HSE06 on r2SCAN geometries predicts that a Zn atom (bonded to 3 O; to 4 O without the defect; 2.40 Å from the defect) at an O vacancy with one H 2.8 Å away (charge -1; as H on metal; the missing O was bonded to 3 In; the metals nearest to the vacant site are In at 1.4 Å, Zn at 2.0 Å, Zn at 2.4 Å, In at 2.5 Å and Zn at 3.2 Å) in amorphous In-Zn oxide (In:Zn = 2:1) (remark: such values missed their lab check; a learned potential made the glass; the structure isn't a minimum in HSE06; it may ionize in a larger cell; metals trap two of the electrons, and in HSE06 such forms are almost never as stable as charge +1) has a QCC C_Q for Zn-67 of 40.8 MHz.
optB88-vdW on rev-vdW-DF2 geometries predicts that an ordered monolayer of the carboxylic acid C5H10O2 (R-COOH → RCOO* + H*, R = butyl, H* on a surface anion) on bare rutile SnO2(110) (3.11 molecules per nm², 2 per cell) (remark: this kind of calculation missed its lab check; sensitive to the slab's thickness; such changes were mostly too negative) has a ΔΦ (vacuum level shift, no band bending) of -1.77 eV.
r²SCAN predicts that lithium at the Σ5 (310)[001] symmetric tilt grain boundary in bcc molybdenum (most energetically favourable interstice, solute density of one atom per 0.78 nm²) (remark: this method missed its lab check) has a solute binding energy relative to a substitutional site in bulk Mo, negative if bound of 0.25 eV.
r²SCAN gives hexagonal GaN (P63mc) with Sc substituting for 2.78% of the Ga atoms (1.2×10²¹ cm⁻³) (neutral dopants on a regular lattice, r2SCAN cell of the dopant-free crystal, SOC off) (remark: not checked against measurements) a conduction band velocity normalized to the undoped band's at the level one electron per dopant would reach (corrected for the dopant array's band folding) of 0.99, a Bloch character of the unfolded conduction band at the filling level for one electron per dopant atom of 97 %, a Sc-derived fraction of the conduction band (CB) at the nominal Fermi level for one electron per impurity of 1.1 % and a replaced-atom character of the undoped conduction band at the energy corresponding to a filling of one electron per dopant of 1.0 %.